With r2SCAN meta-GGA, we obtain for the (0001) surface of ScZn2 [P63/mmc] (ending in Sc over Zn and, on the other side, ending in 3 Zn over Sc) an average surface energy of 1.51 J m⁻² and a tensile surface stress averaged over both faces and all in-plane directions of 1.2 N/m. With r2SCAN meta-GGA, we obtain for the tetragonal LaCuGa3 (101) surface [I4mm] (Ga-terminated, with Cu beneath and, on the other side, La-terminated, with Ga and Ga beneath) an average surface energy of 1.31 J m⁻² and a tensile surface stress averaged over both faces and all in-plane directions of 1.1 N/m. With r2SCAN meta-GGA, we obtain for the cubic Ti4Cu2O (110) surface [Fd-3m] (terminated by a half-occupied layer of Cu, with 2 Ti beneath and, on the other side, terminated by a half-occupied layer of Cu, with Ti3Cu2O beneath) an average surface energy of 2.20 J m⁻² and a tensile surface stress averaged over both faces and all in-plane directions of 2.0 N/m. Calculations on the triclinic CaZrGeO5 (100) surface [P-1] (GeO-terminated, with O beneath and, on the other side, Ca-terminated, with O beneath) with r2SCAN meta-GGA yield an average surface energy of 1.15 J m⁻², an E − E_VBM of occupied surface states of 0.96 eV and a tensile surface stress averaged over both faces and all in-plane directions of -0.4 N/m. With r2SCAN+rVV10, we obtain for the tetragonal AgCuIn2Se4 (101) surface [I-4] (Ag-terminated, with Se beneath and, on the other side, Se-terminated, with In, Se and In beneath) an average surface energy of 0.51 J m⁻² and a tensile surface stress averaged over both faces and all in-plane directions of 0.1 N/m. With r2SCAN meta-GGA, we obtain for the (0001) surface of La5NiPb3 [P63/mcm] (ending in La2Ni over La3Pb3 and, on the other side, ending in La3Pb3 over La2Ni) an average surface energy of 0.82 J m⁻² and a tensile surface stress averaged over both faces and all in-plane directions of -0.1 N/m. With r2SCAN+U, we obtain for the tetragonal GaCrTeO6 (101) surface [P42nm] (O-terminated, with Cr beneath and, on the other side, O-terminated, with Ga beneath) an average surface energy of 1.51 J m⁻², an E − E_VBM of occupied surface states of 0.46 eV and a tensile surface stress averaged over both faces and all in-plane directions of -0.5 N/m. With r2SCAN+U, we obtain for the rhombohedral bismuth ferrite (10-11) surface [R3c] (O-terminated, with Fe beneath and, on the other side, O-terminated, with Bi beneath) an average surface energy of 1.09 J m⁻² and a tensile surface stress averaged over both faces and all in-plane directions of 0.0 N/m.